DFT results

Q: What does r2SCAN+rVV10 with HSE06 band edges give for Ba3As2O8(0001) covered by hexagonal MoS2(0001)?
A: The VBO (MoS2 relative to Ba3As2O8) is 0.279 eV and the CBO (MoS2 relative to Ba3As2O8) is -4.54 eV.

Q: What does r2SCAN+rVV10 with HSE06 band edges give for P42/mnm SnO2(101) on R-3 La4Ti3O12(0001)?
A: The VBO (SnO2 relative to La4Ti3O12) is -0.147 eV and the CBO (SnO2 relative to La4Ti3O12) is -1.79 eV.

Task: estimate the r2SCAN+rVV10 with HSE06 band edges result for LiCl(100) covered by Ba2ZrO4(001).
Answer: VBO (Ba2ZrO4 relative to LiCl) 2.34 eV and CBO (Ba2ZrO4 relative to LiCl) -0.948 eV

Task: estimate the r2SCAN+rVV10 with HSE06 band edges result for Ba3As14(010) covered by InP(110).
Answer: VBO (InP relative to Ba3As14) 0.841 eV and CBO (InP relative to Ba3As14) 0.464 eV

Task: estimate the r2SCAN+rVV10 with HSE06 band edges result for Fm-3m NaBr(100) on P4/nmm ThOTe(001), fit 2.
Answer: VBO (NaBr relative to ThOTe) -1.51 eV and CBO (NaBr relative to ThOTe) 3.29 eV

Task: estimate the r2SCAN+rVV10 with HSE06 band edges result for Ca2SnO4(101) covered by LiBr(110).
Answer: VBO (LiBr relative to Ca2SnO4) 0.129 eV and CBO (LiBr relative to Ca2SnO4) 1.79 eV

Q: What does r2SCAN+rVV10 with HSE06 band edges give for CeO2(110) covered by CaF2(110), coincidence cell 2?
A: The VBO (CaF2 relative to CeO2) is -2.58 eV and the CBO (CaF2 relative to CeO2) is 3.43 eV.

Task: estimate the r2SCAN+rVV10 with HSE06 band edges result for BiGaO3(001) covered by tetragonal ZrO2(100), coincidence cell 3.
Answer: VBO (ZrO2 relative to BiGaO3) -0.644 eV and CBO (ZrO2 relative to BiGaO3) 2.11 eV

Task: estimate the r2SCAN+rVV10 with HSE06 band edges result for Si(100) covered by cubic CdS(100).
Answer: VBO (CdS relative to Si) -1.27 eV and CBO (CdS relative to Si) -0.279 eV
When the interface of Si with CdS is measured, the valence band offset is 1.55 eV (Si's edge is the higher, Si overlayer on f substrate, photoemission) and the conduction band offset is 0.24 eV (in size, amorphous Si on cleaved CdS, staggered gaps, photoemission).

Q: What does r2SCAN+rVV10 with HSE06 band edges give for AgAlTe2(101) covered by MgCl2(0001)?
A: The VBO (MgCl2 relative to AgAlTe2) is -3.43 eV and the CBO (MgCl2 relative to AgAlTe2) is 1.61 eV.

Task: estimate the r2SCAN+rVV10 with HSE06 band edges result for CsO(011) covered by BaO(100).
Answer: VBO (BaO relative to CsO) -0.981 eV and CBO (BaO relative to CsO) -0.982 eV

Q: What does r2SCAN+rVV10 with HSE06 band edges give for Y3TaO7(010) covered by LiCl(100)?
A: The VBO (LiCl relative to Y3TaO7) is -0.532 eV and the CBO (LiCl relative to Y3TaO7) is 2.30 eV.

Task: estimate the r2SCAN+rVV10 with HSE06 band edges result for ScAl3N4(010) [wurtzite (11-20)] covered by AlGaN2(100) [wurtzite (11-20)].
Answer: VBO (AlGaN2 relative to ScAl3N4) 0.259 eV and CBO (AlGaN2 relative to ScAl3N4) -0.392 eV

Q: What does r2SCAN+rVV10 with HSE06 band edges give for CaO(100) covered by YN(100)?
A: The VBO (YN relative to CaO) is 2.61 eV and the CBO (YN relative to CaO) is -1.64 eV.

Q: What does r2SCAN+rVV10 with HSE06 band edges give for Sb2S3(100) covered by Sb2Se3(100)?
A: The VBO (Sb2Se3 relative to Sb2S3) is 0.245 eV and the CBO (Sb2Se3 relative to Sb2S3) is -0.199 eV.

Q: What does r2SCAN+rVV10 with HSE06 band edges give for CaGa4O7(110) covered by LiBr(100)?
A: The VBO (LiBr relative to CaGa4O7) is 0.776 eV and the CBO (LiBr relative to CaGa4O7) is 2.42 eV.

Task: estimate the r2SCAN+rVV10 with HSE06 band edges result for Fm-3m CaS(100) on P63/mmc MoSe2(0001), fit 2.
Answer: VBO (CaS relative to MoSe2) -0.322 eV and CBO (CaS relative to MoSe2) 1.67 eV

Q: What does r2SCAN+rVV10 with HSE06 band edges give for AlAs(100) covered by TiO2(100) (P4_2/mnm)?
A: The VBO (TiO2 relative to AlAs) is -2.75 eV and the CBO (TiO2 relative to AlAs) is -1.36 eV.

Q: What does r2SCAN+rVV10 with HSE06 band edges give for R-3m Cs2O(0001) on Fm-3m LiH(100)?
A: The VBO (Cs2O relative to LiH) is 2.86 eV and the CBO (Cs2O relative to LiH) is 1.16 eV.

Q: What does r2SCAN+rVV10 with HSE06 band edges give for LaGaO3(100) covered by ZnSe(110)?
A: The VBO (ZnSe relative to LaGaO3) is 2.71 eV and the CBO (ZnSe relative to LaGaO3) is -0.453 eV.

Task: estimate the r2SCAN+rVV10 with HSE06 band edges result for AlGaAs2(100) [zincblende (110)] covered by SiO2(100) (I-42d).
Answer: VBO (SiO2 relative to AlGaAs2) -4.22 eV and CBO (SiO2 relative to AlGaAs2) 1.86 eV

Q: What does r2SCAN+rVV10 with HSE06 band edges give for ferroelectric orthorhombic HfO2(110) covered by Ge(110)?
A: The VBO (Ge relative to HfO2) is 4.24 eV and the CBO (Ge relative to HfO2) is -1.13 eV.
When the interface of Ge with HfO2 is measured, the valence band offset is 3 eV (Ge's edge is the higher, film, oxide grown by MOCVD, internal photoemission). When the interface of HfO2 with Ge is measured, the conduction band offset is 2.2 eV (in size).

Task: estimate the r2SCAN+rVV10 with HSE06 band edges result for Fm-3m KF(100) on Fm-3m CaF2(110), fit 2.
Answer: VBO (KF relative to CaF2) 0.733 eV and CBO (KF relative to CaF2) -0.360 eV

Task: estimate the r2SCAN+rVV10 with HSE06 band edges result for SrBiO3(10-1) covered by c-BN(110).
Answer: VBO (BN relative to SrBiO3) -0.518 eV and CBO (BN relative to SrBiO3) 4.18 eV